Within ωB97X-D3(BJ), the activated complex through which CH₃CH₂I oxidatively adds to IrCl(CO)₂ in the gas phase to yield Ir(C₂H₅)ClI(CO)₂ (on the singlet potential energy surface) is found to have an abs(ν_imag) of 346 cm-1 and a q_Hirshfeld (first reactant fragment) of -0.22 e.

The reaction H2S(g) → SH* + H* (dissociative adsorption; SH goes to the Al atom and H to the Sb atom) at two bonded surface atoms (bare Al and bare Sb) on clean AlSb (110) facet (surface supercell of 1.61 nm²) was studied in RPBE//r2SCAN+rVV10 (remark: r2SCAN+rVV10 missed its lab check on barriers), where its Ea (relative to the adsorbed state) equals 0.76 eV, its ΔETS with reactants at infinite separation as reference equals 0.32 eV and its ΔE‡_rev equals 0.62 eV.

Within RPBE on rescaled r2SCAN geometries, a free-standing 1.18 nm thick (111) film of Mo (molybdenum) in Im-3m, No. 229 (slab of 13 atomic layers, ordered N adlayer (5.8 atoms/nm²) on the top surface, 300 K, transport along [1-21]) (remark: not checked against measurements) is found to have a ballistic conductance normalised to width of 6.61 G₀/nm, a ballistic conductance per unit area of 0.430 ×10¹⁵ S/m², a ballistic conductance per area normalized to the bulk value of 0.355, a σ/σ_bulk (same constant τ) of 0.113 and a ballistic conductance normalized to the clean-film value in the same crystallographic direction of 0.860.

near-interface V_O for SiO₂ on the polar c-plane faces of 4H-SiC (5.2 Å into the amorphous SiO2 from interface 1, the Si face, (0001), of 4H-SiC against SiO2, total charge 0, reaction: Si-Si + a free H atom → Si• + H-Si, or a bridge of H) was studied in RPBE (remark: one path at one site in one model; the start is hardly a minimum; not checked against measurements), where its initial-state energy relative to the neutral site and a free H atom equals 0.22 eV.

Within r2SCAN with HSE06 band edges, an interstitial Ag atom (Agᵢ) in c-boron nitride (remark: a lower state may be missing; not converged with the cell's size; less sure for a partly filled d or f shell; a charge may not be stable; an unsure finite-size correction; the host's gap may be too narrow) is found to have a transition level ε(2+/3+) measured from the VBM of 0.22 eV and a transition level ε(2+/3+) measured down from the CBM of 5.57 eV.

gaseous Ru(CH3)2Cl2 was studied in ωB97X-D3(BJ), where its permanent electric dipole moment (μ) equals 1.45 D.

Cl penetration into Rh(110) (1.6 Cl nm⁻², incorporation from the most stable surface site into the most stable subsurface site (2.15–4.3 Å deep)) was studied in BEEF-vdW + harmonic transition-state theory on rescaled rev-vdW-DF2 geometries and vibrations (remark: not checked against measurements; a lower route may have been missed), where its log₁₀ rate constant (s⁻¹) at 200 °C equals -68.7, its log₁₀ rate constant (s⁻¹) at 300 °C equals -54.7 and its log₁₀ rate constant (s⁻¹) at 400 °C equals -44.8.

An O atom (bonded to 3 Ga and 1 Zn; 3.33 Å from the defect) at an O vacancy holding one H (charge -1; as H on metal; the missing O was bonded to 1 Ga and 3 Zn; nearest metals Zn at 1.7 Å, Ga at 1.7 Å, Zn at 1.8 Å, Zn at 2.1 Å and Zn at 3.7 Å) in amorphous Ga-Zn oxide (Ga:Zn = 1:1) was studied in HSE06 on r2SCAN geometries (remark: such values missed their lab check; a learned potential made the glass; it may ionize in a larger cell; metals trap two of the electrons), where its ¹⁷O quadrupole coupling C_Q (eQV_zz/h) equals -3.12 MHz.

The band of the O-H stretch of hydrogen-bonded OH bonded to Si (2 modes per cell) at the reacting site before the step O-H* + O-MoOCl3* → (O)2MoOCl2* + HCl (earlier: MoOCl4 binds at O-H and loses Cl as HCl) on a-SiO₂ surface at a coverage of 4.1 OH/nm² (simulation cell of 1.5 nm²) was studied in DFT (PBEsol) (remark: not checked against measurements; one small patch, and a learned potential made the glass; rough, from few k-points), where its infrared band strength per cell, summed over the two in-plane axes equals 3100 km/mol.

Within r2SCAN ΔSCF on r2SCAN+rVV10 geometries, an In atom (in C2H6InO3; bonded to 2 C, and to 2 O of the surface) of the adsorbed product of the step O-InMe2* + O3 → O-InMe(CH2-OOOH)* (earlier: InMe3 binds at O-H and loses Me as CH4) on bixbyite (Ia-3) In₂O₃ with a hydroxylated (111) face carrying bridging OH at an areal density of 3.4 nm⁻² (areal coverage of 0.56 per square nanometer) (remark: its lab check passed, but had no case like this; the product may have lower forms) is found to have a XPS chemical shift of In 3d5/2 from the substrate component of 0.99 eV, an initial-state term of ΔEB(In 3d5/2) relative to the substrate line of 0.80 eV and a final-state (screening) contribution to the In 3d5/2 binding energy shift from the substrate line of 0.19 eV.

Within HSE06 ΔSCF on r2SCAN geometries, the Hf-vacancy pair (Hf_Al–V_Al) in rhombohedral perovskite lanthanum aluminium oxide (charge -2, atom: O with 1 Hf at 1.96 Å and 4 La at 2.36 to 2.96 Å, 1.9 Å from the defect) (remark: such values missed their lab check) is found to have an O 1s core-level shift relative to the perfect crystal of -0.79 eV.

Within LAK ΔSCF on r2SCAN geometries, an In atom (neighbours O at 2.08, 2.13, 2.20, 2.46 and 2.57 Å; H at 1.75 Å; nearest metal Ga at 3.02 Å; 1.75 Å from the defect) at an O vacancy holding two H (charge +2; as one H on metal and a hydroxyl; the missing O was bonded to 2 In and 1 Zn; nearest metals In at 1.8 Å, Zn at 2.5 Å, Zn at 2.7 Å, In at 2.8 Å and Zn at 3.2 Å) in amorphous In-Ga-Zn oxide (In:Ga:Zn = 2:1:2) (remark: not checked against measurements; a learned potential made the glass; the structure isn't a minimum in HSE06; includes a lasting rearrangement of the glass; without the cell's charged background, about 0.2 eV higher per unit of positive charge) is found to have a XPS chemical shift ΔEb of the In 3d level relative to its mean in the defect-free film of 0.42 eV.